Calculated properties

Re2MoTe6 [C2/m], at 6 GPa
functional: r2SCAN+rVV10
computed energy gap: 0.00 eV